DFT results

| Crystal | Case | Theory | Remark | Surface stress σ$_{s}$ parallel to the 5.21 Å side of the cell (+ tensile, − compressive) [N/m] | Surface stress σ$_{s}$ perpendicular to the 5.21 Å cell vector (negative if compressive) [N/m] | Unsigned shear surface stress along the cell's 5.21 Å side [N/m] |
|---|---|---|---|---|---|---|
| vacuum-separated Hf$_{0.5}$Zr$_{0.5}$O$_{2}$ (-101) slab containing 8 cation layers and constructed from the monoclinic structure (space group P21/c) | Hf/Zr in alternate layers, double-sided adsorption, 1 HF per side, cell area 35 Å² | r2SCAN+rVV10 | not checked against measurements | 0.34 | 2.27 | 0.01 |
| a free-standing (201) film of 12 cation layers cut from antipolar orthorhombic (Pbca) HfO2 | indexed on a 10.0 × 5.2 × 5.0 Å cell, bare | r2SCAN+rVV10 | not checked against measurements | -1.10 | 7.75 | 0.00 |